Relaxed structures from a DFT study of Al on Si's site next to Au on Si's site in Si (Fd-3m)

They can include metastable forms and reference structures, such as a clean host or a free molecule. Learned potentials proposed many of the starting structures, and made any amorphous part.

A periodic cell (AlAuSi254, net moment 2 μB), relaxed in HSE06:
256
Lattice="-10.8781 10.8781 10.8781 10.8781 -10.8781 10.8781 10.8781 10.8781 -10.8781" pbc="T T T"
Si 8.159 10.877 -8.16
Si 9.515 6.803 -6.798
Si 10.873 5.466 -5.417
Si 8.157 8.162 -5.44
Si 9.515 4.083 -4.077
Si 14.963 4.102 -4.055
Si 6.799 6.798 -4.082
Si 12.238 6.815 -4.064
Si 9.527 9.518 -4.087
Si 6.813 12.238 -4.096
Si 5.428 2.719 -2.71
Si 10.875 2.723 -2.718
Si 16.317 2.721 -2.715
Si 8.157 5.441 -2.716
Si 13.594 5.455 -2.704
Si 5.439 8.158 -2.725
Si 10.878 8.17 -2.71
Si 2.72 10.877 -2.722
Si 8.172 10.882 -2.734
Si 5.461 13.602 -2.747
Si 2.72 16.314 -2.716
Si 4.072 1.358 -1.354
Si 9.518 1.36 -1.358
Si 14.958 1.359 -1.357
Si 1.359 4.078 -1.36
Si 6.799 4.077 -1.358
Si 12.237 4.08 -1.357
Si 4.085 6.776 -1.382
Si 9.521 6.798 -1.358
Si 6.822 9.512 -1.382
Si 4.108 12.248 -1.396
Si 1.383 14.941 -1.343
Si 0 -0.002 0
Si 5.433 0.001 0.007
Si 10.881 0.003 0
Si 2.717 2.72 0.003
Si 8.159 2.719 0.002
Si 13.595 2.717 0.001
Si 5.439 5.436 0
Si 10.879 5.439 0.003
Si 16.307 5.431 0.001
Si 2.705 8.129 -0.043
Si 8.162 8.159 0
Si 5.468 10.893 -0.043
Si 2.807 13.605 -0.009
Si 0.009 16.298 0.01
Si 2.717 19.036 0
Si 4.124 9.474 1.236
Si 4.076 -1.361 1.362
Si 9.524 -1.353 1.361
Si 14.958 -1.361 1.359
Si 1.36 1.359 1.36
Si 6.798 1.36 1.362
Si 12.238 1.36 1.361
Si 17.677 1.358 1.36
Si -1.36 4.078 1.36
Si 4.08 4.078 1.362
Si 9.518 4.079 1.361
Si 14.951 4.074 1.362
Si 1.36 6.796 1.359
Si 6.801 6.796 1.355
Si 12.237 6.8 1.362
Si 9.519 9.518 1.362
Al 1.383 12.215 1.381
Si 6.801 12.238 1.359
Si -1.343 14.94 1.384
Si 4.108 14.992 1.35
Si 1.36 17.675 1.36
Si 5.439 -2.717 2.72
Si 10.884 -2.714 2.718
Si 2.72 0 2.721
Si 8.159 0.002 2.721
Si 13.598 0 2.719
Si 0.003 2.72 2.718
Si 5.441 2.72 2.723
Si 10.878 2.72 2.722
Si 16.312 2.714 2.719
Si 2.718 5.438 2.718
Si 8.159 5.439 2.723
Si 13.596 5.439 2.721
Si -0.042 8.129 2.705
Si 5.431 8.167 2.706
Si 10.877 8.157 2.723
Si -2.721 10.878 2.72
Si 8.159 10.88 2.718
Si 5.468 13.641 2.706
Si -2.716 16.314 2.72
Si 2.72 16.319 2.721
Si -0.001 19.036 2.718
Si -0.007 13.605 2.807
Au 2.856 10.742 2.857
Si 4.078 -4.077 4.079
Si 9.526 -4.071 4.079
Si 14.956 -4.078 4.077
Si 1.361 -1.361 4.076
Si 6.797 -1.358 4.078
Si 12.239 -1.356 4.08
Si 17.676 -1.359 4.077
Si -1.354 1.358 4.073
Si 4.08 1.36 4.081
Si 9.517 1.362 4.081
Si 14.954 1.359 4.08
Si 1.362 4.078 4.08
Si 6.799 4.083 4.084
Si 12.236 4.081 4.081
Si 17.669 4.071 4.079
Si -1.381 6.776 4.086
Si 4.071 6.809 4.07
Si 9.515 6.799 4.084
Si 1.237 9.472 4.126
Si 6.789 9.527 4.071
Si -1.394 12.248 4.108
Si 4.125 12.361 4.126
Si 1.349 14.993 4.109
Si 5.439 -5.434 5.44
Si 16.314 -5.438 5.437
Si 2.719 -2.717 5.44
Si 8.157 -2.718 5.436
Si 13.597 -2.72 5.436
Si 0.006 0.001 5.434
Si 5.441 0.001 5.441
Si 10.877 0.002 5.44
Si 16.317 0 5.436
Si -2.71 2.72 5.429
Si 2.723 2.72 5.442
Si 8.161 2.722 5.445
Si 13.596 2.72 5.439
Si 0 5.436 5.439
Si 5.435 5.448 5.435
Si 10.876 5.437 5.445
Si -2.724 8.158 5.44
Si 2.707 8.166 5.432
Si 8.149 8.163 5.435
Si 13.596 8.157 5.441
Si -5.442 10.878 5.44
Si 5.432 10.891 5.432
Si 10.877 10.875 5.442
Si -0.042 10.893 5.469
Si -2.746 13.602 5.461
Si 2.705 13.641 5.47
Si 9.52 -6.8 6.8
Si 6.799 -4.076 6.8
Si 12.238 -4.094 6.782
Si 4.078 -1.357 6.798
Si 9.515 -1.36 6.795
Si 14.956 -1.359 6.797
Si 1.361 1.36 6.799
Si 6.801 1.36 6.801
Si 12.238 1.359 6.8
Si -1.358 4.077 6.799
Si 4.083 4.082 6.799
Si 9.525 4.072 6.812
Si 14.958 4.082 6.795
Si -4.082 6.798 6.8
Si 1.355 6.796 6.802
Si 6.798 6.8 6.799
Si 12.238 6.797 6.801
Si -1.382 9.512 6.822
Si 4.071 9.528 6.79
Si 9.515 9.515 6.799
Si -4.095 12.238 6.813
Si 1.359 12.239 6.803
Si 6.802 12.243 6.803
Si 13.594 -5.454 8.143
Si 10.873 -2.741 8.132
Si 10.879 -8.16 8.159
Si 8.156 -5.442 8.157
Si 5.436 -2.717 8.158
Si 2.721 0.002 8.16
Si 8.162 0 8.162
Si 0.002 2.719 8.159
Si 5.445 2.722 8.162
Si 10.888 2.71 8.177
Si -2.717 5.441 8.157
Si 2.722 5.438 8.16
Si 8.16 5.437 8.161
Si -5.441 8.162 8.158
Si 0 8.159 8.162
Si 5.435 8.163 8.15
Si 10.876 8.153 8.161
Si -8.161 10.877 8.16
Si -2.735 10.881 8.173
Si 2.718 10.88 8.161
Si 8.16 10.876 8.16
Si 9.519 -9.519 9.519
Si 6.799 -6.8 9.521
Si 4.079 -4.071 9.528
Si 9.515 -4.081 9.515
Si 1.361 -1.352 9.525
Si 6.795 -1.36 9.516
Si 12.228 -1.389 9.482
Si 9.535 1.337 9.535
Si -1.359 1.361 9.519
Si 4.081 1.362 9.518
Si -4.078 4.083 9.515
Si 1.36 4.079 9.519
Si 6.812 4.072 9.526
Si -6.799 6.803 9.516
Si -1.359 6.799 9.521
Si 4.083 6.799 9.516
Si 9.525 6.786 9.526
Si -4.088 9.519 9.527
Si 1.361 9.518 9.52
Si 6.799 9.515 9.516
Si 12.235 9.517 9.518
Si 8.159 -8.16 10.879
Si 10.876 -5.44 10.875
Si 2.718 -2.713 10.885
Si 8.132 -2.741 10.874
Si 10.87 -0.087 10.869
Si -0.001 0.003 10.882
Si 5.44 0.002 10.878
Si -2.72 2.722 10.876
Si 2.721 2.72 10.878
Si 8.178 2.71 10.888
Si 0.001 5.439 10.879
Si 5.445 5.437 10.876
Si -5.418 5.466 10.874
Si -2.711 8.169 10.879
Si 2.722 8.157 10.878
Si 8.161 8.153 10.876
Si 5.441 10.875 10.878
Si 6.783 -4.093 12.239
Si 4.081 -1.356 12.24
Si 9.484 -1.388 12.228
Si 1.36 1.36 12.238
Si 6.8 1.36 12.238
Si -1.359 4.079 12.238
Si 4.081 4.081 12.236
Si -4.066 6.815 12.238
Si 1.361 6.799 12.237
Si 6.801 6.797 12.238
Si 9.517 9.517 12.236
Si 8.144 -5.453 13.595
Si 5.437 -2.72 13.598
Si 2.719 0 13.599
Si -0.001 2.716 13.596
Si 5.439 2.72 13.596
Si 2.72 5.438 13.596
Si -2.706 5.454 13.594
Si 5.44 8.157 13.597
Si 4.077 -4.078 14.957
Si 1.359 -1.36 14.959
Si 6.797 -1.359 14.957
Si -1.359 1.358 14.959
Si 4.08 1.359 14.954
Si -4.057 4.102 14.964
Si 1.36 4.074 14.951
Si 6.795 4.082 14.958
Si 5.437 -5.437 16.314
Si -2.717 2.72 16.317
Si 2.718 2.713 16.312
Si 0 5.43 16.306
Si 4.077 -1.359 17.676
Si 1.359 1.358 17.677
Si 4.079 4.07 17.669

A periodic cell (AlAuSi254), relaxed in HSE06:
256
Lattice="-10.8781 10.8781 10.8781 10.8781 -10.8781 10.8781 10.8781 10.8781 -10.8781" pbc="T T T"
Si 6.8 9.517 -6.801
Si 12.239 9.514 -6.805
Si 10.878 5.45 -5.425
Si 8.16 8.158 -5.441
Si 13.598 8.156 -5.443
Si 5.441 10.875 -5.441
Si 4.075 4.097 -4.061
Si 9.512 4.079 -4.079
Si 6.797 6.8 -4.077
Si 12.239 6.803 -4.074
Si 4.078 9.522 -4.077
Si 9.539 9.515 -4.098
Si 6.816 12.236 -4.098
Si 5.467 13.607 -2.751
Si 5.421 2.727 -2.702
Si 8.157 5.441 -2.716
Si 13.594 5.414 -2.745
Si 2.717 5.464 -2.696
Si 5.441 8.167 -2.716
Si 10.884 8.163 -2.717
Si 2.724 10.883 -2.714
Si 8.194 10.884 -2.75
Si 2.717 16.308 -2.712
Si 9.514 1.36 -1.362
Si 6.795 4.086 -1.355
Si 12.236 4.07 -1.368
Si 17.673 4.073 -1.367
Si 9.525 6.796 -1.361
Si 14.954 6.78 -1.378
Si 6.854 9.514 -1.402
Si 4.117 12.26 -1.399
Si 4.075 17.679 -1.359
Si 1.359 20.394 -1.355
Si 4.068 1.363 -1.347
Si 1.357 4.092 -1.349
Si 4.083 6.835 -1.325
Si 1.384 14.934 -1.339
Si 5.536 10.926 -0.082
Si 5.421 0.004 0.02
Si 10.878 0.004 -0.002
Si 2.714 2.727 0.008
Si 8.157 2.723 0.002
Si 13.593 2.712 -0.005
Si 5.437 5.449 0.009
Si 10.882 5.434 -0.003
Si 16.301 5.422 -0.008
Si 0.004 5.461 0.01
Si 13.598 8.148 -0.01
Si 8.172 8.16 -0.001
Si 2.802 13.593 -0.001
Si 0.007 16.29 0.013
Si 2.716 19.033 0.006
Si 2.719 8.23 0.05
Si 4.228 9.618 1.296
Si 6.858 12.256 1.336
Si 4.113 14.991 1.337
Si 4.07 -1.362 1.371
Si 9.522 -1.351 1.362
Si 14.958 -1.358 1.358
Si 1.356 1.362 1.359
Si 6.797 1.364 1.363
Si 12.234 1.359 1.359
Si 17.677 1.359 1.357
Si 4.076 4.088 1.367
Si 9.518 4.081 1.36
Si 14.947 4.068 1.358
Si 1.356 6.832 1.386
Si 6.807 6.805 1.358
Si 12.24 6.793 1.357
Si 9.533 9.516 1.359
Al 1.379 12.211 1.393
Si -1.356 14.936 1.383
Si 1.358 17.669 1.362
Si 5.439 -2.719 2.723
Si 10.884 -2.712 2.718
Si 16.317 -2.719 2.718
Si 2.716 0.002 2.722
Si 8.158 0.004 2.722
Si 13.593 -0.003 2.718
Si 19.037 -0.001 2.716
Si 0.001 2.725 2.715
Si 5.44 2.727 2.722
Si 10.876 2.719 2.721
Si 16.303 2.704 2.717
Si 8.162 5.443 2.725
Si 13.595 5.433 2.719
Si 2.715 5.452 2.722
Si -0.092 8.107 2.737
Si 5.449 8.183 2.719
Si 10.885 8.153 2.722
Si 8.18 10.881 2.715
Si 5.507 13.645 2.667
Si 2.722 16.308 2.715
Si -0.003 19.032 2.717
Si -0.031 13.593 2.806
Au 2.751 10.648 2.893
Si 4.187 12.27 3.991
Si 9.53 -4.069 4.082
Si 14.955 -4.073 4.08
Si 6.799 -1.358 4.081
Si 12.236 -1.356 4.083
Si -1.354 1.36 4.069
Si 4.08 1.363 4.078
Si 9.514 1.364 4.083
Si 14.949 1.351 4.081
Si 1.357 4.086 4.079
Si 6.794 4.09 4.085
Si 12.237 4.075 4.082
Si 17.654 4.058 4.079
Si -1.419 6.753 4.093
Si 4.055 6.835 4.074
Si 9.528 6.792 4.085
Si 14.951 6.797 4.078
Si 6.829 9.516 4.077
Si -1.414 12.241 4.12
Si 1.35 14.97 4.091
Si -1.362 17.672 4.079
Si 4.077 17.672 4.075
Si 1.138 9.478 4.165
Si 16.309 -5.431 5.443
Si 8.158 -2.72 5.44
Si 13.596 -2.716 5.441
Si 0.012 0.003 5.426
Si 5.439 0.002 5.439
Si 10.874 0.002 5.443
Si -2.712 2.717 5.426
Si 2.724 2.727 5.435
Si 8.157 2.726 5.446
Si 13.595 2.714 5.442
Si -0.011 5.434 5.441
Si 10.881 5.43 5.449
Si 16.307 5.436 5.436
Si 5.427 5.464 5.429
Si -2.747 8.15 5.449
Si 2.66 8.172 5.432
Si 8.173 8.153 5.444
Si 13.596 8.154 5.444
Si 5.441 10.862 5.413
Si 2.705 13.542 5.372
Si 5.437 16.307 5.429
Si -0.117 10.873 5.519
Si -2.759 13.604 5.465
Si 9.522 -6.799 6.801
Si 6.796 -4.086 6.796
Si 12.238 -4.085 6.794
Si 4.078 -1.361 6.793
Si 9.516 -1.36 6.804
Si 1.367 1.362 6.79
Si 6.799 1.361 6.801
Si 12.236 1.357 6.805
Si -1.361 4.073 6.799
Si 4.081 4.091 6.794
Si 9.525 4.069 6.815
Si 14.954 4.08 6.795
Si -4.097 6.793 6.805
Si 1.346 6.79 6.809
Si 6.8 6.8 6.798
Si 12.24 6.793 6.805
Si 4.054 9.518 6.774
Si 9.527 9.513 6.805
Si -4.108 12.241 6.821
Si 1.348 12.216 6.781
Si 6.799 12.237 6.788
Si 4.078 14.918 6.762
Si -1.433 9.505 6.86
Si 10.879 -2.733 8.148
Si 5.43 8.166 8.14
Si 0 13.593 8.147
Si 5.435 13.586 8.148
Si 10.881 -8.153 8.165
Si 8.157 -5.442 8.157
Si 5.432 -2.725 8.151
Si 2.722 0.001 8.154
Si 8.157 -0.001 8.165
Si 0.012 2.721 8.151
Si 5.44 2.726 8.156
Si 10.885 2.706 8.184
Si -2.716 5.443 8.155
Si 2.717 5.438 8.161
Si 8.159 5.436 8.162
Si 10.881 8.149 8.168
Si -5.45 8.161 8.164
Si -0.013 8.157 8.167
Si -8.162 10.879 8.166
Si -2.768 10.882 8.2
Si 2.714 10.876 8.151
Si 8.158 10.872 8.153
Si 9.513 -4.077 9.52
Si 1.366 -1.358 9.517
Si 6.788 -1.365 9.514
Si 12.234 -1.372 9.505
Si 9.526 1.337 9.542
Si -1.338 1.36 9.507
Si 4.079 1.364 9.513
Si -4.07 4.085 9.512
Si 1.363 4.078 9.52
Si 6.805 4.074 9.524
Si -1.362 6.798 9.526
Si 4.08 6.802 9.511
Si 9.525 6.781 9.528
Si -4.109 9.517 9.547
Si 1.356 9.518 9.516
Si 6.796 9.513 9.511
Si 4.076 12.231 9.513
Si 8.159 -8.157 10.875
Si 8.123 -2.743 10.875
Si 10.852 -0.089 10.883
Si 0.01 0 10.877
Si 5.433 0 10.874
Si -2.681 2.739 10.858
Si 2.722 2.719 10.879
Si 8.164 2.709 10.888
Si 0.011 5.446 10.878
Si 5.441 5.44 10.873
Si -5.413 5.467 10.871
Si -2.714 8.17 10.883
Si 2.723 8.163 10.873
Si 8.159 8.152 10.874
Si 5.442 10.876 10.873
Si 10.874 10.877 10.877
Si 9.517 -6.791 12.237
Si 6.773 -4.1 12.235
Si 4.076 -1.364 12.231
Si 9.47 -1.397 12.241
Si 1.366 1.359 12.239
Si 6.79 1.357 12.24
Si -1.339 4.089 12.238
Si 4.079 4.084 12.235
Si -4.064 6.815 12.241
Si 1.366 6.807 12.237
Si 6.798 6.797 12.238
Si 9.516 9.514 12.234
Si 8.12 -5.469 13.595
Si 5.429 -2.724 13.595
Si 2.72 -0.002 13.6
Si 8.142 -0.003 13.603
Si 0.01 2.72 13.598
Si 5.433 2.723 13.598
Si 2.722 5.443 13.597
Si 8.155 5.434 13.599
Si -2.697 5.456 13.592
Si 1.363 -1.362 14.961
Si 6.784 -1.362 14.961
Si -1.346 1.359 14.96
Si 4.076 1.365 14.962
Si -4.044 4.1 14.958
Si 1.365 4.08 14.956
Si 6.786 4.085 14.962
Si 0.007 -0.002 16.324
Si 5.429 0.002 16.322
Si -2.711 2.717 16.314
Si 2.719 2.729 16.328
Si 0.003 5.434 16.313
Si 4.072 -1.358 17.68
Si 1.362 1.364 17.684
Si -1.363 1.361 20.393

A periodic cell (AlAuSi254, charge -1, net moment 1 μB), relaxed in HSE06:
256
Lattice="-10.8781 10.8781 10.8781 10.8781 -10.8781 10.8781 10.8781 10.8781 -10.8781" pbc="T T T"
Si 12.158 9.522 -6.817
Si 9.506 12.228 -6.788
Si 13.566 8.182 -5.47
Si 8.154 8.155 -5.437
Si 10.849 10.865 -5.42
Si 8.148 13.594 -5.435
Si 4.083 4.081 -4.077
Si 14.96 4.087 -4.082
Si 6.796 6.799 -4.078
Si 12.24 6.806 -4.09
Si 9.499 9.518 -4.06
Si 6.79 12.238 -4.073
Si 10.88 2.718 -2.717
Si 16.32 2.725 -2.72
Si 2.723 5.445 -2.719
Si 8.166 5.442 -2.722
Si 13.596 5.445 -2.725
Si 5.439 8.166 -2.72
Si 10.879 8.16 -2.722
Si 2.716 10.878 -2.718
Si 8.146 10.881 -2.709
Si 5.434 13.597 -2.716
Si 4.112 1.387 -1.362
Si 9.52 1.36 -1.359
Si 14.959 1.364 -1.36
Si 6.809 4.088 -1.363
Si 12.24 4.083 -1.362
Si 4.086 6.808 -1.361
Si 9.525 6.804 -1.359
Si 6.794 9.525 -1.351
Si 4.076 12.238 -1.356
Si 1.36 14.956 -1.359
Si 4.077 17.657 -1.377
Si 1.408 4.07 -1.332
Si 10.876 -0.001 0.002
Si 16.316 0 -0.001
Si 8.16 2.721 0
Si 13.598 2.724 -0.001
Si 2.879 2.814 0.035
Si 0.017 5.424 0.005
Si 10.882 5.442 0.001
Si 5.5 5.501 -0.006
Si 2.72 8.16 -0.001
Si 8.186 8.187 -0.001
Si 5.436 10.882 0.007
Si 2.721 13.6 0.002
Si -0.002 16.316 0
Si 2.719 19.012 -0.031
Au 1.24 1.48 1.099
Si 9.516 -1.362 1.362
Si 14.956 -1.358 1.361
Si 6.796 1.365 1.359
Si 12.238 1.36 1.357
Si 17.677 1.355 1.362
Si -1.339 4.058 1.369
Si 9.522 4.082 1.358
Si 14.959 4.084 1.358
Si 4.179 4.17 1.368
Si 1.364 6.799 1.362
Si 6.841 6.841 1.361
Si 12.241 6.803 1.359
Si 4.078 9.52 1.362
Si 9.536 9.537 1.363
Si 1.359 12.238 1.357
Si 6.801 12.241 1.363
Si 4.082 14.96 1.362
Si 1.354 17.68 1.359
Al 2.654 0.066 2.647
Si 10.874 -2.723 2.724
Si 8.155 0.003 2.716
Si 13.596 0.001 2.718
Si 19.029 -0.012 2.72
Si 10.877 2.716 2.716
Si 16.317 2.72 2.716
Si 5.477 2.762 2.731
Si -2.713 5.432 2.715
Si 2.732 5.447 2.719
Si 13.599 5.443 2.721
Si 8.179 5.459 2.719
Si 0 8.159 2.716
Si 5.444 8.166 2.72
Si 10.889 8.169 2.722
Si 2.719 10.88 2.718
Si 8.163 10.884 2.724
Si 0.003 13.599 2.716
Si 5.443 13.602 2.724
Si 2.717 16.321 2.716
Si -0.042 18.999 2.731
Si 0.001 2.717 2.778
Si 4.068 -4.056 4.066
Si 9.513 -4.081 4.088
Si 14.952 -4.08 4.081
Si 12.236 -1.359 4.078
Si 17.67 -1.363 4.083
Si 6.776 -1.348 4.066
Si 4.076 1.44 4.061
Si 9.517 1.358 4.078
Si 14.957 1.359 4.075
Si -4.078 4.078 4.076
Si 1.37 4.091 4.09
Si 6.83 4.104 4.084
Si 12.239 4.074 4.072
Si -1.359 6.798 4.076
Si 4.083 6.806 4.083
Si 9.532 6.81 4.08
Si -4.084 9.519 4.084
Si 1.361 9.519 4.075
Si 6.8 9.524 4.081
Si -1.354 12.237 4.072
Si 4.078 12.24 4.078
Si 1.362 14.959 4.078
Si -1.384 17.646 4.085
Si 5.431 -5.423 5.43
Si 16.315 -5.44 5.438
Si 8.142 -2.711 5.43
Si 13.595 -2.717 5.439
Si 5.416 0.032 5.408
Si 10.875 -0.002 5.439
Si 16.312 0 5.44
Si 8.164 2.721 5.442
Si 13.596 2.713 5.433
Si -5.438 5.439 5.436
Si 0.004 5.45 5.443
Si 5.443 5.443 5.442
Si 10.88 5.431 5.43
Si -2.719 8.158 5.436
Si 2.72 8.164 5.44
Si 8.159 8.161 5.439
Si -5.445 10.877 5.45
Si 0.006 10.88 5.433
Si 5.437 10.881 5.438
Si -2.711 13.596 5.43
Si 2.722 13.601 5.439
Si -0.001 16.312 5.442
Si 10.873 -5.444 5.453
Si 2.732 2.749 5.458
Si 9.534 -6.814 6.831
Si 6.798 -4.078 6.797
Si 12.239 -4.076 6.8
Si 9.511 -1.362 6.796
Si 14.954 -1.357 6.799
Si 4.067 -1.347 6.767
Si 1.359 1.361 6.785
Si 6.792 1.358 6.789
Si 12.236 1.358 6.798
Si -1.359 4.079 6.792
Si 4.08 4.099 6.818
Si 9.522 4.076 6.8
Si 14.958 4.07 6.789
Si -4.08 6.8 6.797
Si 1.36 6.808 6.805
Si 6.799 6.802 6.8
Si 12.237 6.783 6.787
Si -6.81 9.53 6.824
Si -1.35 9.518 6.789
Si 4.076 9.522 6.799
Si 9.517 9.515 6.801
Si -4.063 12.239 6.787
Si 1.362 12.24 6.798
Si 6.796 12.237 6.799
Si -1.356 14.954 6.8
Si 5.428 -2.709 8.139
Si 2.717 0.003 8.147
Si 13.598 5.425 8.144
Si 10.875 8.137 8.142
Si -2.705 10.878 8.144
Si -5.416 13.601 8.142
Si 10.897 -8.177 8.207
Si 8.16 -5.44 8.162
Si 10.873 -2.723 8.159
Si 8.153 0.002 8.153
Si 0.001 2.718 8.151
Si 5.438 2.719 8.156
Si 10.88 2.718 8.161
Si -2.718 5.438 8.155
Si 8.155 5.432 8.157
Si 2.717 5.452 8.169
Si -5.439 8.158 8.161
Si 0.001 8.164 8.162
Si 5.432 8.159 8.158
Si -8.17 10.89 8.2
Si 2.72 10.882 8.161
Si 8.153 10.875 8.159
Si 6.81 -6.806 9.526
Si 4.082 -4.075 9.51
Si 9.526 -4.091 9.526
Si 1.363 -1.357 9.513
Si 6.795 -1.363 9.51
Si 12.234 -1.361 9.518
Si -1.358 1.363 9.516
Si 4.077 1.357 9.513
Si 9.514 1.358 9.516
Si -4.078 4.078 9.518
Si 1.357 4.078 9.516
Si 6.794 4.073 9.519
Si -1.359 6.797 9.518
Si 4.073 6.803 9.527
Si 9.51 6.789 9.515
Si -4.059 9.521 9.501
Si 1.36 9.522 9.522
Si 6.79 9.511 9.517
Si 12.211 9.487 9.517
Si 9.528 12.191 9.546
Si -5.414 10.879 10.847
Si 8.173 -8.175 10.883
Si 5.443 -5.438 10.872
Si 2.722 -2.718 10.874
Si 8.158 -2.723 10.872
Si 0.009 0.008 10.874
Si 5.438 -0.003 10.874
Si 10.874 0 10.877
Si -2.717 2.72 10.878
Si 2.712 2.711 10.874
Si 8.156 2.716 10.879
Si -5.438 5.438 10.875
Si -0.001 5.437 10.878
Si 5.411 5.412 10.877
Si 8.097 8.098 10.872
Si -2.718 8.157 10.875
Si 2.716 8.162 10.885
Si 10.783 10.72 10.913
Si 6.801 -4.082 12.236
Si 4.08 -1.36 12.238
Si 9.514 -1.361 12.236
Si 1.359 1.36 12.241
Si 6.795 1.356 12.238
Si -1.361 4.081 12.241
Si 4.061 4.062 12.241
Si 9.516 4.076 12.236
Si -4.085 6.805 12.239
Si 1.356 6.797 12.241
Si 6.757 6.757 12.239
Si 9.428 9.419 12.247
Si -6.803 9.523 12.153
Si 5.441 -2.721 13.598
Si 2.72 0 13.601
Si 8.155 -0.001 13.599
Si -0.001 2.721 13.602
Si 5.429 2.709 13.6
Si -2.723 5.443 13.598
Si 2.713 5.435 13.602
Si 8.139 5.418 13.597
Si -5.463 8.183 13.567
Si 5.432 8.154 13.598
Si 4.079 -4.074 14.962
Si 1.364 -1.354 14.966
Si -1.359 1.364 14.967
Si 4.074 1.356 14.966
Si -4.077 4.085 14.966
Si 1.356 4.079 14.967
Si 6.788 4.066 14.958
Si 2.721 -2.714 16.328
Si 0.001 0.004 16.328
Si -2.715 2.725 16.331
Si 2.716 2.718 16.328
Si 1.361 1.358 17.695
